Calculations on Y2LuInO [P4/mmm] (at p = 15 GPa) with r2SCAN meta-GGA (remark: without LO-TO splitting) yield a highest phonon wavenumber at q = 0 (without LO–TO splitting) of 510 cm-1.
With r2SCAN meta-GGA, we obtain for Hf2MoIn [P4/mmm] a ρ(300 K) of 31.0 micro-ohm cm.
Calculations on K2TiCl2I4 [C2/m] with PET-OMat-S+D3(BJ) (machine-learned potential) yield a ΔHf of -1.60 eV/atom.
With GGA-PBEsol, we obtain for Y2Ga3N5 [Imm2] a volume per atom of 12.6 Å3/atom.
Calculations on Ti2V [P-3m1] with PET-OMAD-S (machine-learned potential) yield a volume per atom of 15.1 Å3/atom.
With r2SCAN meta-GGA, we obtain for Cs2VI3F [Immm] (+1% uniaxial strain along [010]) a calculated band gap of 1.05 eV.
Calculations on Pt2AuHg3 [P4/mmm] (at p = 3 GPa) with r2SCAN meta-GGA yield a lowest q = 0 optical phonon frequency ν_opt (minus sign if imaginary) of 26.14 cm-1.
Calculations on EuMn2Sb2 [P-3m1] with GGA-PBEsol (remark: not the ground state) yield a magnetic moment per atom of 2.56 μB per atom.
With r2SCAN meta-GGA, we obtain for TiFeCo3Au [R3m] (remark: doubtful) a ΔHf of -0.19 eV/atom.
With r2SCAN+rVV10, we obtain for Ti3V2CrN6 [C2/m] a calculated band gap of 0.00 eV.
Calculations on CdGa2Te2Se2 [C2] with DFT-LDA (remark: doubtful: it includes the strain energy of another functional's geometry) yield a ΔHf of -0.43 eV/atom.
Calculations on Se2S [C2] (ε_biax = -0.5% in the (010) plane) with rVV10 (remark: doubtful: it relaxed to a cell whose proportions differ from the given one's by over 8%) yield a volume per atom of 25.6 Å3/atom.
Calculations on Hg4STe3 [R3m] with GGA-PBEsol yield a ΔHf of -0.13 eV/atom.
Calculations on WMoNiAl [F-43m] with EAM (force field) yield a G_Hill of 48.27 GPa, a VRH-averaged elastic modulus E of 130.3 GPa, a stiffness matrix element C11 of 184.6 GPa, a stiffness matrix element C12 of 124.1 GPa, a stiffness matrix element C44 of 66.01 GPa and a Hill-averaged Poisson ratio of 0.349.
With GGA-PBEsol, we obtain for AgGa3As2S2 [P-4m2] a calculated smallest direct gap of 0.152 eV.
With GGA-PBEsol, we obtain for Nb2O5 [Pmmn] (remark: doubtful: two programs disagree under PBEsol) a calculated band gap of 2.19 eV. Experimentally, Nb2O5 (phase not stated) has a band gap of 3.4 eV (approximate).